DFT results

| Formula | Symmetry | Case | Theory | Result |
|---|---|---|---|---|
| Zr2Cu2P3 | P-1 | neutral P-on-Cu antisite (4-fold site), 28-atom cell, from the pure elements | PBEsol | defect formation energy 1.7 eV |
| IrPt3 | Pm-3m | - | HISS | density of states within about 0.4 eV of the Fermi level 0.910 states/eV per atom |
| In₆GaP₄As₃ | Cm, No. 8 | Ge atom occupying an As lattice site (Ge(As)) (next to 4 In), 1 out of 9 | HSE06 | calculated widest gap near the Fermi level 0.282 eV; calculated gap between filled and empty levels 0.000 eV |
| Sr₂Cu₂ZnO₂S₂ | I4/mmm, No. 139 | - | vdW-DF-cx | energy of formation -1.7 eV/atom |